Formula; Case; Theory; Remark; Enthalpy at 298 K with respect to the infinitely separated reactants [kJ/mol]
intermediate of the gas-phase ligand exchange Ru(CH3)Cp(CO)2 + Al(CH3)3 → Ru(CH3)2(CO)2 + Al(CH3)2Cp; singlet, with both the reactant and the product bonds; ωB97M-V//ωB97X-D3(BJ); not checked against measurements; 41.7
the reactant complex of the gas-phase protolysis NbF5 + CH3C(O)OH → Nb(CH3C(O)O)F4 + HF; singlet; r2SCAN-D4//ωB97X-D3(BJ); not checked against measurements; -108.7
reactant complex (RC) of the protolysis AlF3(g) + CH3SH(g) → Al(CH3S)F2(g) + HF(g); 2S+1 = 1; PBE0-D3(BJ)//ωB97X-D3(BJ); not checked against measurements; -109.4
reactant complex of the gas-phase silylation Sc(N(CH3)2)3 + Si2H6 → Sc(N(CH3)2)2(SiH3) + SiH3N(CH3)2; 2S+1 = 1; PW6B95-D3(BJ)//ωB97X-D3(BJ); not checked against measurements; -44.6
the reactant complex of the gas-phase silylation RhCl3 + SiHCl3 → Rh(SiCl3)Cl2 + HCl; singlet; PW6B95-D3(BJ)//ωB97X-D3(BJ); "not checked against measurements; a ground state's spin is unsure"; -56.6
reactant complex (RC) of the protolysis Sn(NH2)Cl(g) + NH3(g) → Sn(NH2)2(g) + HCl(g); 2S+1 = 1; PBE0-D3(BJ)//ωB97X-D3(BJ); not checked against measurements; -63.4
an intermediate of the gas-phase protolysis SiCl(NH2)3 + NH3 → Si(NH2)4 + HCl; singlet, whose only reacting bonds are the old H-N and the new Si-N; ωB97M-V//ωB97X-D3(BJ); not checked against measurements; 6.5
reactant complex of the gas-phase protolysis Ta((CH3)3CN)(N(CH3)2)3 + CH3OH → Ta((CH3)3CN)(N(CH3)2)2(CH3O) + HN(CH3)2; 2S+1 = 1; r2SCAN-D4//ωB97X-D3(BJ); not checked against measurements; -27.8
reactant complex of the gas-phase oxidative addition TaHCp2 + HF → TaH2Cp2F; in the S = 1 spin state; r2SCAN-D4//ωB97X-D3(BJ); "not checked against measurements; strong spin-orbit coupling is left out"; -41.0
PtCl2(CO)···SiHCl3 precursor complex on the gas-phase oxidative-addition pathway to PtH(SiCl3)Cl2(CO); 2S+1 = 1; ωB97M-V//ωB97X-D3(BJ); not checked against measurements; -78.1
intermediate of the gas-phase oxidative addition Ru(CH3)Cp(CO) + CH4 → RuH(CH3)2Cp(CO); singlet, with both the reactant and the product bonds; PBE0-D3(BJ)//ωB97X-D3(BJ); not checked against measurements; -22.8
product complex for the gas-phase abstraction reaction Al(CH3)3 + NH2 → Al(CH2)(CH3)2 + NH3; multiplicity: doublet; r2SCAN-D4//ωB97X-D3(BJ); not checked against measurements; -133.3
reactant complex of the gas-phase oxidative addition Rh(C2H4)(acac) + CH4 → RhH(C2H4)(acac)(CH3); "singlet; acac: acetylacetonate"; r2SCAN-D4//ωB97X-D3(BJ); not checked against measurements; -58.8
exit-channel complex of the gas-phase MoH2Cl3 + AlH3 → MoH3Cl2 + AlH2Cl ligand exchange; multiplicity: doublet; PW6B95-D3(BJ)//ωB97X-D3(BJ) (ωB97X-V for some structures); not checked against measurements; -195.5
the reactant complex of the gas-phase protolysis Ta(OH)Br4 + H2O → Ta(OH)2Br3 + HBr; singlet; r2SCAN-D4//ωB97X-D3(BJ); not checked against measurements; -72.2
the product complex of the gas-phase ligand exchange Rh(hfac)(CO)2 + Zn(C2H5)2 → Rh(C2H5)(CO)2 + Zn(C2H5)(hfac); "singlet; hfac: hexafluoroacetylacetonate"; PW6B95-D3(BJ)//ωB97X-D3(BJ); not checked against measurements; -77.5
product complex of the gas-phase ligand exchange Ir(acac)(cod) + Al(CH3)2Cl → Ir(cod)Cl + Al(acac)(CH3)2; "singlet; acac: acetylacetonate, cod: 1,5-cyclooctadiene"; r2SCAN-D4//ωB97X-D3(BJ); not checked against measurements; -163.5
exit-channel complex of the gas-phase TaH(CH3)2Cl2 + AlH3 → TaH2(CH3)Cl2 + AlH2(CH3) ligand exchange; 2S+1 = 1; r2SCAN-D4//ωB97X-D3(BJ); not checked against measurements; -109.7
exit-channel complex of the gas-phase AlF3 + SiCl(CH3)3 → AlClF2 + SiF(CH3)3 ligand exchange; 2S+1 = 1; ωB97M-V//ωB97X-D3(BJ); not checked against measurements; -122.2
reactant complex of the gas-phase reaction Hf(MeCp)2(CH3)2 + SiF(OH)(OSiH3)2 → Hf(OSiF(OSiH3)2)(MeCp)2(CH3) + CH4; "singlet; second reactant: a molecular model of a silanol beside a fluoride; surface modeled: silica"; ωB97M-V//ωB97X-D3(BJ); not checked against measurements; -29.9
intermediate in the gas-phase ligand-exchange reaction MoBr4 + AlI3 → MoBr3I + AlBrI2; triplet state, old and new bonds both present; r2SCAN-D4//ωB97X-D3(BJ); not checked against measurements; -60.7
intermediate in the gas-phase reaction PtCl2(CO)2 + SiHCl3 → Pt(SiCl3)Cl(CO)2 + HCl; singlet spin state, its reacting bonds limited to the old platinum–chlorine and the new platinum–silicon; ωB97M-V//ωB97X-D3(BJ); not checked against measurements; 27.3
gas-phase Mo(CH2CHCHCH2)2·N2O reactant complex for oxygen transfer giving MoO(CH2CHCHCH2)2 + N2; in the S = 1 spin state; PBE0-D3(BJ)//ωB97X-D3(BJ); not checked against measurements; -20.4
reactant complex of the gas-phase reaction Ru(C2H5)Cp(CO)2 + Si(OH)(OSiH3)3 → Ru(OSi(OSiH3)3)Cp(CO)2 + C2H6; "singlet; second reactant: a molecular model of a lone silanol; surface modeled: silica"; ωB97M-V//ωB97X-D3(BJ); not checked against measurements; -28.7